Calculated properties

According to PBEsol, ZrNb3Si2Ge2 in Pmm2 (-0.8% biaxial strain in the (001) plane) has a V/N of 16.4 Å^3/atom.
According to r2SCAN+rVV10, lutetium scandium tantalum oxide (LuScTa2O8) in C2, #5 has a hole effective mass m_h* harmonically averaged over directions of 2.145 m_e.